DFT results

Task: estimate the PBEsol result for the band of the Mo-O stretch of O bonded to Mo (one mode per cell) at the reacting site after the step O-MoOCl3* + H2O → O-MoOCl2(OH)* + HCl (earlier: MoOCl4 binds at O-H and loses Cl as HCl) on hydroxylated (101) face of α-cristobalite SiO2 with 4.9 OH nm⁻² present as single silanols (A_cell = 1.6 nm²) (remark: such values missed their lab check in r2SCAN+rVV10; the product may have lower forms).
Answer: harmonic frequency 1035 cm⁻¹

Q: What does PBEsol give for the band of the symmetric Ru-O stretch of O bonded to C and three Ru (mixed with the motion of the slab's own bonds; skeletal bend at Ru bonded to O and 9 Ru; one mode per cell) at the reacting site before the step OMe* → H2C=O* + H* (earlier: OMe is adsorbed alone) on bare Ru(0001) (1.0 nm² cell) (remark: such values missed their lab check in r2SCAN+rVV10)?
A: The harmonic frequency is 335 cm⁻¹.

Task: estimate the rev-vdW-DF2 result for the band of the antisymmetric W-F stretch of F bonded to W (mixed with the W-O stretch of OH bonded to Ga and W; the lower in wavenumber of 2 such; one mode per cell) at the reacting site after the step O-WF5* + H2O → O-WF4(OH)* + HF (earlier: WF6 binds at O-H and loses F as HF) on amorphous InGaZnO4 with 6.9 OH/nm² (A_cell = 1.2 nm²) (remark: such values missed their lab check in r2SCAN+rVV10; one small patch, and a learned potential made the glass; the product may have lower forms).
Answer: harmonic frequency 457 cm⁻¹

Task: estimate the PBEsol result for the band of the antisymmetric deformation of CH3 bonded to C (12 modes per cell) at the reacting site after the step Si-H* + Mo(NtBu)2(NMe2)2 → Si-Mo(NtBu)2(NMe2)* + HNMe2 on 2×1-reconstructed (100) face of silicon with one hydrogen atom chemisorbed on every dimer atom (A_cell = 1.2 nm²) (remark: the product may have lower forms).
Answer: intensity-weighted harmonic frequency ΣI_iω_i/ΣI_i 1411 cm⁻¹

Q: What does r2SCAN+rVV10 give for the band of the rock of CH3 bonded to N (mixed with the antisymmetric N-C stretch of CH3 bonded to N; the 3rd highest in wavenumber of 3 such; 4 modes per cell) at the reacting site after the step N-H* + HfCp(NMe2)3 → N-Hf(C5H5)(NMe2)2* + HNMe2 on β-Si3N4(0001) with 6.0 NH2 and 6.0 NH per nm² (1.5 nm² cell) (remark: such values missed their lab check in r2SCAN+rVV10; the product may have lower forms)?
A: The intensity-weighted harmonic frequency ΣI_iω_i/ΣI_i is 1073 cm⁻¹ and the harmonic wavenumber ν̃ of the deuterated analogue (D instead of H) is 829 cm⁻¹.

Task: estimate the r2SCAN+rVV10 result for the band of the antisymmetric Ge-H stretch of GeH3 bonded to Ir (one mode per cell) at the reacting site after the step GeH4 → GeH3* + H* on clean Ir(111) surface (A_cell = 1.0 nm²) (remark: such values missed their lab check in r2SCAN+rVV10; the product may have lower forms).
Answer: harmonic frequency 2102 cm⁻¹, fundamental frequency in the Morse oscillator model 2021 cm⁻¹ and harmonic wavenumber ν̃ of the deuterated analogue (D instead of H) 1499 cm⁻¹

Task: estimate the r2SCAN+rVV10 result for the band of the O-H stretch of OH bonded to two Hf (one mode per cell) at the reacting site after the step O-MoF5* + H2O → O-MoF4(OH)* + HF (earlier: MoF6 binds at O-H and loses F as HF) on hydroxylated monoclinic HfO2(-111) slab carrying 2.3 bridging and 2.3 terminal OH groups per square nanometer (A_cell = 1.3 nm²) (remark: such values missed their lab check in r2SCAN+rVV10; other bonds also changed, which the equation doesn't show; the product may have lower forms).
Answer: harmonic frequency 3836 cm⁻¹, fundamental frequency in the Morse oscillator model 3649 cm⁻¹ and harmonic wavenumber ν̃ of the deuterated analogue (D instead of H) 2793 cm⁻¹

Task: estimate the r2SCAN+rVV10 result for the band of the symmetric Si-Cl stretch of Cl bonded to Si (one mode per cell) at the reacting site after the step SiH2Cl2(g) → SiHCl2* + H* (at the two atoms of one dimer (bare Ge and bare Ge)) on clean 2×1-reconstructed Ge(001) surface (A_cell = 2.6 nm²) (remark: the product may have lower forms).
Answer: harmonic frequency 516 cm⁻¹ and harmonic wavenumber ν̃ of the deuterated analogue (D instead of H) 501 cm⁻¹